Formula & Symmetry & Functional & Density of states N(E) averaged over approximately E$_F$ ± 0.2 eV [states/eV per atom] \\
\hline
WMoSe$_6$ & Amm2 & DFT-PBE & 0.472 \\